Computed values

We ran HSE06 with r2SCAN's spin-orbit shift on In2Se3-tet on TeO2 and found that its calculated lower sheet's gap is 3.665 eV and its calculated upper sheet's gap is 1.504 eV.